DFT results

Within DD-RSH-CAM, a missing O atom in ordered Hg$_{0.5}$Cd$_{0.5}$O (space group No. 12) (remark: further charges may be stable; The perfect crystal gains by a distortion that a defect or a carrier set off in another calculation, so it is probably unstable at 0 K, and these numbers are for the undistorted form) is found to have an ε(+/0) − E$_{v}$ of 1.60 eV and an E$_{c}$ − ε(+/0) of 1.27 eV. Zn vacancy in Mg4ZnO5 (space group C2/m) was studied in r²SCAN with HSE06 band edges (remark: further charges may be stable), where its no. of unpaired electrons for defect charge -1 equals 1 and its no. of unpaired electrons for defect charge -2 equals 0.00. Within r²SCAN, Hf$_{6}$C$_{5}$ (space group No. 12) is found to have a heat of formation of -1.04 eV per atom. A neutral Ir vacancy in Ni7Ir (space group Fm-3m) (Ir-rich) was studied in r²SCAN, where its E$_{f}$ equals 1.50 eV. The complex formed by a Ga dopant on an Al site and an O dopant on a N site in aluminum nitride was studied in HSE06, where its net spin moment at charge +1 equals 0 μ_B and its net spin moment at charge -1 equals 0 μ_B. Within r²SCAN with HSE06 band edges, a F dopant on a S site in gallium(III) sulfide (space group No. 44) (Wyckoff site 2a, (x, y, z) = (0, 0, 0.24), atomic chemical potentials minimizing the defect formation energy) is found to have a ΔH$_{f}$ (E$_{F}$ = E$_{VBM}$ + E$_{g}$/2) of 0.86 eV. A neutral missing B atom in silicon triboride (space group No. 74) (Wyckoff site 8h, x = 0, y = 0.07, z = 0.28, boron-rich growth) was studied in r²SCAN, where its E$_{f}$ equals 3.26 eV. A Mg dopant on a La site in La$_{4}$Zr$_{3}$O$_{12}$ (space group No. 1) (Wyckoff site 1a, (x, y, z) = (0.56, 0.09, 0.26), atomic chemical potentials minimizing the defect formation energy) was studied in r²SCAN with HSE06 band edges (remark: further charges may be stable), where its ΔH$_{f}$ (E$_{F}$ = E$_{VBM}$ + E$_{g}$/2) equals 0.77 eV.